{"compound": "CdZn5Te6", "space_group": "R3", "system": "substitutional Ga impurity at the Zn site (site 3 of 3), 1 in 20", "method": "DD-r2SCANH", "remark": "doubtful", "net spin moment of the cell [μB]": 1}
{"compound": "lithium thiophosphate (Li3PS4)", "space_group": "Pmn2_1", "system": "substitutional Cl impurity at the S site (site 1 of 3), 1 in 16", "method": "mTASK", "net spin moment of the cell [μB]": 0.999, "largest spin moment on one atom [μB]": 0.326}
{"compound": "LiAlP2S6", "system": "substitutional Pb impurity at the P site in a sheet, 1 in 8", "method": "MS0", "net spin moment of the cell [μB]": 1, "largest spin moment on one atom [μB]": 0.151}
{"compound": "Ba2ZrGeO6", "space_group": "Fm-3m", "system": "Al substituting for Ge, 1 in 4", "method": "r²SCAN", "remark": "doubtful", "net spin moment of the cell [μB]": 0.332, "largest spin moment on one atom [μB]": 0.031}
{"compound": "Pd7Ni", "space_group": "Fm-3m", "system": "neutral Pd vacancy (next to 12 Pd), 32-atom cell", "method": "PBEsol", "remark": "doubtful", "net spin moment of the cell [μB]": 9.839}
{"compound": "Zn2GeSi2O8", "space_group": "C2/m", "system": "substitutional Sb impurity at the Si site, 10% Sb", "method": "r2SCAN+D3(BJ)-ATM", "net spin moment of the cell [μB]": 1, "largest spin moment on one atom [μB]": 0.216}
{"compound": "Mg2VO3", "space_group": "C2/m", "system": "neutral O vacancy (next to 3 Mg and 3 V), 48-atom cell", "method": "PBEsol", "net spin moment of the cell [μB]": 0.000, "largest spin moment on one atom [μB]": 2.011}
{"compound": "Tl2ZrF6", "space_group": "P-3m1", "system": "substitutional Cd impurity at the Tl site, 1 in 6", "method": "HLE17", "net spin moment of the cell [μB]": 1, "largest spin moment on one atom [μB]": 0.418}
{"compound": "Mg3Cd2Zn3Se8", "space_group": "Pm", "system": "Sb substituting for Se (site 7 of 8), 1 in 16", "method": "N12", "remark": "doubtful: the moment doesn't fit the electron count, so bands are partly filled on this k-mesh", "net spin moment of the cell [μB]": 0.779, "largest spin moment on one atom [μB]": 0.184}
{"compound": "dolomite-type BaB2SnO6", "system": "substitutional vanadium impurity at the Sn site, 1 in 4", "method": "r²SCAN", "net spin moment of the cell [μB]": 0.999, "largest spin moment on one atom [μB]": 1.003}
{"compound": "orthorhombic MgSiN2", "space_group": "Pna21", "system": "Se substituting for N (site 2 of 2), 3.12% Se", "method": "r2SCAN+D4", "net spin moment of the cell [μB]": 1, "largest spin moment on one atom [μB]": 0.138}
{"compound": "LaCrF6", "space_group": "Fm-3m", "system": "substitutional Cl impurity at the F site, 1 in 24", "method": "PBEsol+U", "net spin moment of the cell [μB]": 12, "largest spin moment on one atom [μB]": 2.878}